At the r2SCAN+rVV10 level, a SiPF7(211) slab (space group P213) shows a surface formation energy of 0.11 J/m².
According to HSEsol, orthorhombic CdP2 has a formation energy per atom of -0.18 eV/atom.
At the r²SCAN level, Sr2Sn2V4WMoO22 (space group P1) shows a formation energy per atom of -2.46 eV/atom.
According to r²SCAN, SrIrO3 (space group Cmcm) has a maximum magnetic moment on an individual atom of 0.40 μ_B, a magnetization of 0.00 T and an energy of the lowest non-ferromagnetic order relative to the ferromagnetic state of -7 meV per magnetic atom.